Computed values

Formula	System	Theory	Remark	¹¹⁵In NQCC (C_Q) [MHz]
melt-quenched amorphous InGaZnO₄ (quench rate 270 K/ps)	In atom (bonded to 6 O; 3.06 Å from the defect) at interstitial H (charge -1; as H on metal; nearest metals Zn at 1.6 Å, In at 1.9 Å, Zn at 2.9 Å, In at 3.1 Å and Ga at 3.2 Å)	HSE06 on r²SCAN geometries	such values missed their lab check, which had only other elements; a learned potential made the glass; usually not the lowest form at this charge	-146